{"formula": "ordered GaTe0.375Se0.625", "sg": "Cm, monoclinic", "case": "two-dimensional crystal, layer count 2", "xc": "rVV10", "remark": "doubtful", "electron affinity χ [eV]": 4.9}
{"formula": "PuCl3", "sg": "P63/m", "case": "(0001) surface, 4.2 Å film", "xc": "LDA+U+SOC", "electron affinity χ [eV]": 4.0}
{"formula": "nickel perrhenate", "sg": "P-3m1, trigonal", "case": "two-dimensional crystal, layer count 2", "xc": "LAK", "electron affinity χ [eV]": 5.0}
{"formula": "NaCdPS4", "sg": "I-4, tetragonal", "case": "(100) face, 9.6-Å-thick slab", "xc": "HSEsol", "electron affinity χ [eV]": 3.0}
{"formula": "Ag3PSe4", "sg": "Pmn21, orthorhombic", "case": "(100) face, 7.8-Å-thick slab", "xc": "DFT (r2SCAN)", "electron affinity χ [eV]": 3.9}
{"formula": "CaSn2S5 (calcium tin sulfide)", "sg": "P-1, triclinic", "case": "(110) face, 7.7-Å-thick slab", "xc": "DFT (r2SCAN)", "electron affinity χ [eV]": 5.5}
{"formula": "BaZnCl4 (barium zinc chloride)", "sg": "Pbcn, orthorhombic", "case": "(001) face, 3.4-Å-thick slab", "xc": "DFT (r2SCAN)", "electron affinity χ [eV]": 2.3}
{"formula": "SrAlSiH", "sg": "P3m1, trigonal", "case": "(11-20) face, 12.6-Å-thick slab", "xc": "HSEsol", "electron affinity χ [eV]": 3.2}
{"formula": "Cs4ZnAs2 (cesium zinc arsenide)", "sg": "R-3m, rhombohedral", "case": "(11-20) face, 6.2-Å-thick slab", "xc": "DFT (PBEsol)", "electron affinity χ [eV]": 1.2}
{"formula": "In5N4P", "sg": "R3m, rhombohedral", "case": "(11-20) face, 5.4-Å-thick slab", "xc": "HSE12", "electron affinity χ [eV]": 4.3}
{"formula": "NbW2AlN4 (niobium tungsten aluminum nitride)", "sg": "P3m1, trigonal", "case": "(11-20) face, 6.0-Å-thick slab", "xc": "DFT (PBEsol)", "electron affinity χ [eV]": 3.7}
{"formula": "Mg2Zn2Se3Te", "sg": "Cm, monoclinic", "case": "(010) face, 4.2-Å-thick slab", "xc": "r2SCAN+D3(BJ)", "electron affinity χ [eV]": 3.0}